We ran ωB97M-V//ωB97X-D3(BJ) on Cl atom loss from gaseous ZrFCl to form ZrF (remark: not checked against measurements; a ground state's spin is unsure) and found that its bond dissociation energy at 0 K is 5.11 eV.

We ran r2SCAN-D4//ωB97X-D3(BJ) on H atom loss from gaseous SnH3Br to form SnH2Br (remark: not checked against measurements) and found that its bond dissociation energy at 0 K is 2.99 eV.

We ran B2GP-PLYP-D3(BJ)//ωB97X-D3(BJ) on Ta(OH)3 → Ta(OH)2 + OH (gas phase) (remark: not checked against measurements; a ground state's spin is unsure; spin-contaminated) and found that its bond dissociation energy at 0 K is 5.34 eV.

We ran PBE0-D3(BJ)//ωB97X-D3(BJ) on the gas-phase dissociation Rh(C5Me5)(CO)2 → Rh(C5Me5)(CO) + CO (remark: not checked against measurements; a ground state's spin is unsure) and found that its bond dissociation energy at 0 K is 2.42 eV.

We ran PBE0-D3(BJ)//ωB97X-D3(BJ) on F atom loss from gaseous GeF3(NH2) to form GeF2(NH2) (remark: not checked against measurements) and found that its bond dissociation energy at 0 K is 5.16 eV.

We ran B2GP-PLYP-D3(BJ)//ωB97X-D3(BJ) on the gas-phase dissociation ZnMeF → ZnF + CH3 (remark: not checked against measurements) and found that its bond dissociation energy at 0 K is 3.18 eV.

When the gas-phase dissociation SiF3(OiPr) → SiF2(OiPr) + F is calculated with r2SCAN-D4//ωB97X-D3(BJ) (remark: not checked against measurements), the bond dissociation energy at 0 K is 6.87 eV.

We ran B2GP-PLYP-D3(BJ)//ωB97X-D3(BJ) on the gas-phase dissociation AlFBr2 → AlFBr + Br (remark: not checked against measurements) and found that its bond dissociation energy at 0 K is 4.18 eV.

We ran ωB97M-V//ωB97X-D3(BJ) on the gas-phase dissociation ZrCl2(OiPr) → ZrCl(OiPr) + Cl (remark: not checked against measurements; a ground state's spin is unsure) and found that its bond dissociation energy at 0 K is 5.43 eV.

We ran PBE0-D3(BJ)//ωB97X-D3(BJ) on the gas-phase dissociation GeBrI2 → GeI2 + Br (remark: not checked against measurements) and found that its bond dissociation energy at 0 K is 1.78 eV.

We ran CCSD(T)//ωB97X-D3(BJ) on Br atom loss from gaseous InFBr2 to form InFBr (remark: not checked against measurements) and found that its bond dissociation energy at 0 K is 3.15 eV.

We ran CCSD(T)//ωB97X-D3(BJ) on H atom loss from gaseous CH2SH to form HSCH (parent molecule: sulfanylmethyl radical) (remark: not checked against measurements) and found that its bond dissociation energy at 0 K is 3.70 eV.

We ran B2GP-PLYP-D3(BJ)//ωB97X-D3(BJ) on Co(SiH3)(CO)4 → Co(SiH3)(CO)3 + CO (gas phase) (remark: not checked against measurements) and found that its bond dissociation energy at 0 K is 2.04 eV.

We ran CCSD(T)//ωB97X-D3(BJ) on the gas-phase dissociation disilazane → NSi2H6 + H (remark: not checked against measurements) and found that its bond dissociation energy at 0 K is 4.71 eV.

When the gas-phase dissociation Nb(O)Me → NbMe + O is calculated with ωB97M-V//ωB97X-D3(BJ) (remark: not checked against measurements), the bond dissociation energy at 0 K is 7.48 eV.

We ran PBE0-D3(BJ)//ωB97X-D3(BJ) on CrO2(OH)2 → CrO2(OH) + OH (gas phase) (remark: not checked against measurements; the double hybrid and the other functionals disagree) and found that its bond dissociation energy at 0 K is 3.28 eV.

When the gas-phase dissociation AlCl2(Me-amd) → AlCl(Me-amd) + Cl (Me-amd: N,N'-dimethylacetamidinato) is calculated with r2SCAN-D4//ωB97X-D3(BJ) (remark: not checked against measurements), the bond dissociation energy at 0 K is 5.25 eV.

We ran B2GP-PLYP-D3(BJ)//ωB97X-D3(BJ) on F atom loss from gaseous SiHF2 to form SiHF (remark: not checked against measurements) and found that its bond dissociation energy at 0 K is 5.24 eV.

We ran r2SCAN-D4//ωB97X-D3(BJ) on Cl atom loss from gaseous SiCl3(OH) to form SiCl2(OH) (remark: not checked against measurements) and found that its bond dissociation energy at 0 K is 4.66 eV.

When the separation of gas-phase Co(C2H4) into neutral Co and C2H4 fragments is calculated with PBE0-D3(BJ)//ωB97X-D3(BJ) (remark: not checked against measurements; the double hybrid and the other functionals disagree; a ground state's spin is unsure), the bond dissociation energy at 0 K is 0.78 eV.

When MoH(CO)3 → MoH(CO)2 + CO (gas phase) is calculated with r2SCAN-D4//ωB97X-D3(BJ) (remark: not checked against measurements), the bond dissociation energy at 0 K is 1.73 eV.

We ran r2SCAN-D4//ωB97X-D3(BJ) on the gas-phase dissociation HfCpF2 → HfCpF + F (remark: not checked against measurements) and found that its bond dissociation energy at 0 K is 6.90 eV.

When the gas-phase dissociation GaCl3(OH2) → GaCl3 + H2O is calculated with ωB97M-V//ωB97X-D3(BJ) (remark: not checked against measurements), the bond dissociation energy at 0 K is 0.80 eV.

We ran PBE0-D3(BJ)//ωB97X-D3(BJ) on the gas-phase dissociation SnH3Ph → SnH3 + Ph (remark: not checked against measurements) and found that its bond dissociation energy at 0 K is 3.19 eV.